Computed values

crystal; space group; method; bulk modulus [GPa]
In2GaAl2BAs6; Cm, monoclinic; PET-OMAD-S (machine-learned potential); 66
Y4RhAl; F-43m, cubic; DFT-PBEsol; 68
CaZrAsPO8; Cm, monoclinic; DFT-r2SCAN; 65
Pd6Ag2Cu3; R-3m, rhombohedral; EAM (force field); 156
MgPt2In; I4/mmm, tetragonal; DFT-PBEsol; 158
Re3PtFe4; Fmm2, orthorhombic; PET-OMat-S (machine-learned potential); 262
SrLa4Te5; I4/mmm, tetragonal; MACE-MPA-0 (machine-learned potential); 50
ordered Zr3Se0.5S1.5; Amm2, orthorhombic; PET-MAD-S 1.6 (machine-learned potential); 70
Mg2ScPd; F-43m, cubic; DFT-PBEsol; 75
Fe4Co2SnSi; P-4m2; PET-OMat-S (machine-learned potential); 191
ordered CsCaP0.5As0.5; P4mm, tetragonal; DFT-PBEsol; 23
MoWCo4Ni2; Cmmm; DFT-HSE06; 294